Simulation summary

1. the reactant complex of the gas-phase ligand exchange Hf(N(CH3)2)3Cp + Zn(C2H5)2 → Hf(N(CH3)2)2(C2H5)Cp + Zn(N(CH3)2)(C2H5), singlet: ωB97X-D3(BJ) Zn–N separation for the bond created by the reaction 2.39 Å, Mayer bond order of the Zn–N bond formed in the reaction 0.18